| formula | space group | system | measured | method | remark | result |
|---|---|---|---|---|---|---|
| VTe2 | - | sheet, bilayer, 180° twist, Te above subsurface Te | - | LDA (VWN) | - | electronic density of states near the Fermi level (within about 0.2 eV) 0.881 states/eV per atom; maximum site-projected spin moment 0.000 μB |
| ZrAsBr | - | sheet, bilayer, 0° twist, As atop Br | - | PBE+D3(BJ) | doubtful | ionization potential (IP) 4.74 eV |
| ZnSiS3 | Cc | - | - | PET-OMAD-S+D3(BJ) (machine-learned potential) | - | mean atomic volume 19.3 A^3/atom |
| Cu2RhNiAl4 | Pmm2 | - | - | PET-OMat-S (machine-learned potential) | - | formation energy per atom -0.54 eV atom⁻¹ |
| SnPbP2 | P2/m | superlattice with 1/1 periodicity | - | DFT (PBE) | - | formation energy per atom 0.03 eV atom⁻¹ |
| SnS2 | - | sheet, two layers, parallel, S over a deeper S | - | PBE+D3(BJ) | - | E_vac − E_CBM 5.22 eV |
| Al2PbGeI2 | - | sheet, bilayer, 0° twist, I atop I | - | DFT-LDA | doubtful | vacuum work function 3.96 eV |
| 2H-WSe2 | - | - | refractive index = 4.5 (at 589 nm, only one index listed) | PBE+D3(BJ) | - | mean high-frequency relative permittivity 13.06; directionally averaged long-wavelength refractive index 3.614 |
| InAlSbAs | P3m1 | superlattice with 1/1 periodicity | - | r2SCAN meta-GGA | - | mean atomic volume 28.8 A^3/atom |
| InBSb2 | P-4m2 | - | - | r2SCAN+D4 | - | electronic density of states near the Fermi level (within about 0.4 eV) 0.138 states/eV per atom |
| CoTe2 | P-3m1 | - | CoTe2 (Pnnm): formation enthalpy = -19.5 kcal/mol (measured at 603-723 K, corrected to 298 K with estimated heat capacity change, emf cell) | MACE-MPA-0 (machine-learned potential) | - | formation energy per atom -0.23 eV atom⁻¹ |
| In2MnAlO6 | P-3m1 | superlattice with 2/2 periodicity | - | DFT (PBEsol) | - | electronic density of states near the Fermi level (within about 0.4 eV) 0.089 states/eV per atom; spin polarization P close to the Fermi level -11.89 %; maximum site-projected spin moment 3.309 μB |
| AlGaN2 | P3m1 | superlattice with 3/3 periodicity | - | HSE06@PBE | - | theoretical band-gap energy 3.92 eV |
| BP | - | sheet, 180°-twisted bilayer with B in the hollow position | - | r2SCAN+rVV10 | - | E_vac − E_CBM 4.24 eV |
| PdCl2 | C2/c | - | - | rev-vdW-DF2 | - | theoretical band-gap energy 0.65 eV |
| WS2 | - | sheet, bilayer, one layer rotated by 180°, S directly above S | - | r2SCAN+rVV10 | - | theoretical direct band gap 2.067 eV |